First-principles data

- Mo4ReS6Te4 (R3m), at 2 GPa: r2SCAN+D3(BJ) ΔV/V0 -3.833 %
- ZrIn2Cl6 (P-31m, #162), pressurized to 3 GPa: r2SCAN+rVV10 ΔV/V0 -14.36 %
- Ru2SrBaO6 (P63/mmc, #194), pressurized to 2 GPa: DFT (r2SCAN) ΔV/V0 -1.365 %
- Zn4Cd2MgTe7 (R3m, #160), pressurized to 4 GPa: hybrid DFT (HSE06) ΔV/V0 -7.478 %
- Sn2Si5C6Ge (R3m, #160), pressurized to 7.5 GPa: DFT (r2SCAN) ΔV/V0 -4.231 %
- Cu2Ag7 (P-31m), at 12 GPa: DFT (r2SCAN) ΔV/V0 -8.172 %
- zinc telluride (ZnTe) (P6422, #181), pressurized to 8 GPa: hybrid DFT (HSE06) ΔV/V0 -11.03 %
- BiIn5Ag2Ni2 (P3m1, #156), pressurized to 0.5 GPa: DFT (r2SCAN) ΔV/V0 -0.716 %
- Al3Cu10Ni (P3m1, #156), pressurized to 4 GPa: DFT (r2SCAN) ΔV/V0 -2.550 %
- Pt3RuZr2Si4 (P-4m2, #115), pressurized to 20 GPa: DFT (r2SCAN) ΔV/V0 -7.983 %
- ZnSnSe2 (P3m1, #156), pressurized to 2 GPa: r2SCAN+D3(BJ) ΔV/V0 -5.957 %
- fluorine (F) (I4/m, #87), pressurized to 2 GPa: r2SCAN+D3(BJ) ΔV/V0 -12.42 %
- NbTaC2 (P-6m2, #187), pressurized to 5 GPa: DFT (r2SCAN) ΔV/V0 -1.502 %
- Co3Rh2 (I4/mmm, #139), pressurized to 2 GPa: DFT-PBEsol ΔV/V0 -0.804 %
- AlSc6N7 (I4/mmm, #139), pressurized to 1.5 GPa: DFT (r2SCAN) ΔV/V0 -0.685 %
- Ba4Zr3TiO12 (P4/mmm), at 8 GPa: DFT (r2SCAN) ΔV/V0 -4.276 %
- Ni2Cu4Al9 (P-3m1), at 10 GPa: DFT (r2SCAN) ΔV/V0 -6.570 %
- Al2Ba2O5 (P4/mmm, #123), pressurized to 10 GPa: hybrid DFT (HSE06) ΔV/V0 -5.972 %
- LuAlH6 (R-3m), at 4 GPa: hybrid DFT (HSE06) ΔV/V0 -4.540 %
- LiICl2 (P63/mmc, #194), pressurized to 2 GPa: hybrid DFT (HSE06) ΔV/V0 -8.884 %
- Al2AuCuSe4 (I-4, #82), pressurized to 2 GPa: hybrid DFT (HSE06) ΔV/V0 -2.760 %
- BiLa4S7 (P-4m2, #115), pressurized to 2 GPa: DFT (r2SCAN) ΔV/V0 -2.628 %
- CoRuSc4 (I422, #97), pressurized to 4 GPa: DFT (r2SCAN) ΔV/V0 -3.816 %
- stannite-type SnHgCu2S4, pressurized to 2 GPa: DFT (r2SCAN) ΔV/V0 -2.609 %
- Ni6SrBa (R-3m, #166), pressurized to 6 GPa: DFT (r2SCAN) ΔV/V0 -6.666 %
- Al3In4As4P3 (R3m, #160), pressurized to 3 GPa: DFT (r2SCAN) ΔV/V0 -3.873 %
- Cu3Au5 (I4mm, #107), pressurized to 8 GPa: DFT (r2SCAN) ΔV/V0 -4.482 %
- Sn4Pt3RhLa2 (P-4m2, #115), pressurized to 2 GPa: DFT (r2SCAN) ΔV/V0 -1.655 %
- MnRb2CsO4 (I-42m, #121), pressurized to 0.5 GPa: hybrid DFT (HSE06) ΔV/V0 -1.540 %
- Bi8Te3 (R-3m, #166), pressurized to 2 GPa: DFT (r2SCAN) ΔV/V0 -5.611 %
- Sn3Pb2Si3 (P3m1), at 1 GPa: DFT (r2SCAN) ΔV/V0 -1.923 %
- ReTa4 (I4/m, #87), pressurized to 5 GPa: DFT (r2SCAN) ΔV/V0 -2.040 %